We ran r2SCAN+rVV10 on HgSn2As2 [R-3m] and found that its (ρλ)_max (worst transport axis) is 24.7 ×10⁻¹⁶ Ω m². We ran r2SCAN+rVV10 shifted to the HSE06 gap on Rb2CuO2Cl4 [No. 139] and found that its photon energy at which the direct absorption coefficient reaches 1 μm⁻¹ is 3.91 eV, its computed absorption threshold measured from the band-gap energy is 1.02 eV, its photon energy at which the direct absorption coefficient reaches 10 μm⁻¹ is 4.27 eV, its α at 589 nm (direct transitions only) is 0.00 per μm and its photovoltaic efficiency limit of a 0.5 μm film from direct optical transitions is 0.1 %. We ran r2SCAN+U on CoPO4 [No. 82] and found that its E_f is -1.89 eV atom⁻¹. When K2Tl2Te2S [C2/m] is calculated with HSE06, the computed bandgap energy is 0.00 eV. We ran r2SCAN+rVV10 on Na3PaHf2Te6 [P-1] and found that its E_f is -1.00 eV atom⁻¹. When LaCo2As2 [I4/mmm] is calculated with r2SCAN, the real dielectric function ε_1(633 nm) is 3.2 and the imaginary relative permittivity (2nk) at 633 nm is 14. We ran r2SCAN on wadeite-type TiRb2Si3O9 and found that its electron density-of-states effective mass is 15 m_0, its effective density of states in the conduction band at 300 K is 1.4e+21 cm^-3, its energy separation to the next conduction band is 0.00 eV, its hole effective mass is 4.4 m_0, its m_dh* is 9.1 m_0 and its N_V (300 K) is 6.9e+20 cm^-3. When CdCsH [No. 63] is calculated with r2SCAN+rVV10, the Cd 4d partial density of states at the Fermi level per eV per Cd atom is 0.001 and the H 1s partial density of states at the Fermi level per eV per H atom is 0.011.